Relaxed structures from a DFT study of Mn on C's site in SiC (P63mc)

They can include metastable forms and reference structures, such as a clean host or a free molecule. Learned potentials proposed many of the starting structures, and made any amorphous part.

A periodic cell (C47MnSi48, charge -2, atomic moments summing to 0.5 μB), relaxed in r2SCAN:
96
Lattice="0 0 10.0772 9.2335 5.3309 0 0 10.6619 0" pbc="T T T"
C 1.559 2.676 1.864
C -0.001 5.328 1.877
C 3.084 5.337 1.879
C 6.156 5.331 1.877
C 1.539 7.986 1.878
C 4.607 8 1.878
C 7.672 8.008 1.86
C 3.076 10.662 1.877
C 6.147 10.667 1.878
C 4.625 13.329 1.879
C 7.693 13.317 1.878
C 9.232 15.966 1.861
Si 9.23 7.106 2.443
Si 3.083 1.78 2.513
Si 1.545 4.446 2.513
Si 4.62 4.444 2.517
Si 3.076 7.108 2.522
Si 6.146 7.111 2.511
Si 1.538 9.763 2.512
Si 4.609 9.775 2.518
Si 7.685 9.777 2.511
Si 6.155 12.437 2.521
Si 9.232 12.431 2.518
Si 7.692 15.094 2.512
C 4.629 4.45 4.407
C 1.563 4.465 4.39
C -0.001 7.091 4.408
C 3.078 7.111 4.41
C 6.122 7.117 4.388
C 1.545 9.742 4.388
C 4.602 9.781 4.408
C 7.67 9.794 4.387
C 3.109 12.448 4.39
C 6.157 12.436 4.41
C 7.686 15.07 4.388
Si 4.628 2.675 5.036
Si 0 5.296 5.032
Si 3.093 5.335 5.036
Si 6.186 5.348 5.031
Si 1.534 7.982 5.037
Si 4.606 8.009 5.036
Si 3.049 10.679 5.031
Si 6.14 10.664 5.037
Si 7.7 13.311 5.036
Si 1.604 2.703 5.078
Si 7.628 8.032 5.071
Si 9.231 15.916 5.072
Mn 9.231 7.106 6.137
C 0 5.338 6.912
C 3.096 5.343 6.922
C 6.147 5.325 6.915
C 1.539 7.974 6.921
C 4.599 8.007 6.922
C 3.084 10.658 6.911
C 6.137 10.672 6.921
C 4.636 13.337 6.921
C 7.694 13.306 6.922
C 1.636 2.722 7.004
C 7.6 8.047 7.007
C 9.23 15.884 7.007
Si 1.547 6.205 7.54
Si 4.624 6.233 7.541
Si 3.062 8.886 7.54
Si 7.687 11.535 7.54
Si 4.608 11.564 7.539
Si 6.171 14.214 7.541
Si 0.003 3.574 7.553
Si 3.101 3.567 7.56
Si 7.676 6.208 7.553
Si 0.002 8.86 7.558
Si 6.137 8.897 7.557
Si 1.558 11.542 7.553
C 1.544 6.207 9.442
C 4.624 6.229 9.443
C 3.066 8.887 9.442
C 7.69 11.538 9.442
C 4.609 11.56 9.441
C 6.168 14.216 9.443
C 0.001 3.555 9.45
C 3.107 3.571 9.458
C 7.692 6.217 9.45
C 0 8.85 9.457
C 6.127 8.901 9.456
C 1.54 11.549 9.45
Si 1.548 2.67 10.047
Si 7.684 8.001 10.045
Si -0.001 10.649 10.045
Si 4.625 2.673 10.07
Si -0.001 5.322 10.067
Si 3.089 5.335 10.07
Si 6.162 5.334 10.067
Si 1.536 7.983 10.069
Si 4.607 8.005 10.069
Si 3.07 10.665 10.067
Si 6.142 10.665 10.068
Si 7.697 13.313 10.069

A periodic cell (C47MnSi48, charge -1), relaxed in DD-RSH-CAM with forces of up to 0.29 eV/Å left:
96
Lattice="0 0 10.0772 9.2335 5.3309 0 0 10.6619 0" pbc="T T T"
Si 1.504 2.66 0.006
Si 4.603 2.657 0.005
Si 3.068 5.32 0.009
Si 1.517 8.006 0.018
Si 4.604 7.987 0.008
Si 7.693 7.972 0.017
Si 3.056 10.634 0.006
Si 6.141 10.658 0.009
Si 9.22 10.655 0.008
Mn 0.85 0.49 1.538
C 1.542 2.681 1.905
C 4.622 2.668 1.889
C 3.109 5.302 1.892
C 6.211 5.355 1.871
C 1.577 7.889 1.909
C 4.605 7.998 1.896
C 7.621 8.082 1.909
C 3.093 10.657 1.904
C 6.145 10.702 1.892
C 9.23 10.651 1.897
C 7.742 13.363 1.871
Si 7.953 4.591 2.392
Si 1.551 4.437 2.522
Si 4.667 4.438 2.505
Si 0.004 7.092 2.517
Si 3.104 7.055 2.527
Si 6.143 7.119 2.517
Si 4.618 9.787 2.522
Si 7.662 9.822 2.527
Si 6.177 12.484 2.504
Si 3.072 1.774 2.556
Si 9.12 7.282 2.653
Si 1.631 9.587 2.652
C 3.068 1.771 4.44
C 4.631 4.437 4.4
C 1.548 4.452 4.419
C 7.738 4.467 4.361
C 0.007 7.105 4.415
C 3.095 7.093 4.422
C 6.157 7.115 4.415
C 4.63 9.777 4.419
C 7.69 9.795 4.422
C 6.158 12.454 4.4
C 9.211 7.172 4.506
C 1.583 9.721 4.505
Si 0.02 0.011 5.013
Si 4.62 2.667 5.035
Si 0.004 5.335 5.043
Si 3.095 5.322 5.04
Si 6.183 5.323 4.995
Si 4.622 7.997 5.043
Si 6.157 10.681 5.04
Si 7.702 13.354 4.995
Si 1.538 2.685 5.067
Si 1.558 7.957 5.074
Si 7.67 8.032 5.075
Si 3.095 10.651 5.067
C 1.534 2.665 6.947
C 4.61 2.661 6.926
C 3.075 5.319 6.931
C 6.141 5.319 6.885
C 9.225 5.325 6.913
C 1.542 7.962 6.94
C 4.609 7.995 6.933
C 7.667 8.015 6.94
C 3.075 10.657 6.947
C 6.144 10.665 6.931
C 9.229 10.655 6.933
C 7.677 13.32 6.885
Si 6.152 3.551 7.544
Si 7.658 6.224 7.505
Si 9.22 14.181 7.505
Si 1.529 0.882 7.564
Si 3.075 3.545 7.573
Si 1.535 6.201 7.58
Si 4.614 6.212 7.551
Si 3.067 8.875 7.569
Si 6.138 8.89 7.58
Si 9.22 8.879 7.569
Si 4.609 11.551 7.572
Si 7.687 11.55 7.552
C 1.532 0.884 9.437
C 6.143 3.546 9.445
C 4.597 6.213 9.447
C 7.616 6.227 9.363
C 7.679 11.535 9.447
C 9.201 14.142 9.363
C 3.065 3.544 9.461
C 1.529 6.21 9.47
C 3.064 8.869 9.46
C 6.143 8.88 9.47
C 9.213 8.88 9.46
C 4.603 11.543 9.461
Si 9.109 15.92 9.875
Si 6.135 5.33 10.067
Si 7.683 13.309 10.068
